Simulation summary

[r2SCAN+rVV10] TiO₂ in the anatase structure with 1 Ti vacancy accompanying 4 Ti-site V per 16 formula units, relaxed to zero stress, lowest-energy configuration sampled, SG C2, axes as in ideal anatase, a ≤ b (remark: not checked against measurements; the cell is polar, so this may be a frozen ferroelectric's response; includes local shifts around the defects): ionic contribution to the polarization based on formal charges = 8.8 μC cm⁻²
[transition-state theory with Eckart tunneling on r2SCAN-D4//ωB97X-D3(BJ)] exchange reaction B(CH₂CH₃)₂(CH₃)(g) + Zn(C₂H₅)₂(g) → B(CH₂CH₃)₃(g) + Zn(C₂H₅)(CH₃)(g) (remark: not checked against measurements): log10 of the high-pressure-limit rate constant (cm³ molecule⁻¹ s⁻¹) at 100 °C = -18.7, log10 of the high-pressure-limit rate constant (cm³ molecule⁻¹ s⁻¹) at 200 °C = -18.3, log10 of the high-pressure-limit rate constant (cm³ molecule⁻¹ s⁻¹) at 300 °C = -18.0, log10 of the high-pressure-limit rate constant (cm³ molecule⁻¹ s⁻¹) at 400 °C = -17.7
[HSE06 ΔSCF on r2SCAN+rVV10 geometries] bare α-Al2O3(0001), Cl atom (bonded to Al of the surface) of intact adsorbed SnCl4, coverage 0.73 per nm² (remark: not checked against measurements; partly dissociated, with a bond stretched by over 18%; at best metastable, as a reacted form is lower): Cl 2p3/2 XPS chemical shift referenced to the Cl atom bonded to Sn in the free SnCl₄ molecule = -2.48 eV
[RPBE on r2SCAN geometries] Pd atom inserted into amorphous Ta₂N, starting positions at the largest voids, after relaxation, mean over sites (remark: not checked against measurements; a learned potential made the glass; the glass settled further at some sites): solution energy referenced to bulk Pd = -0.35 eV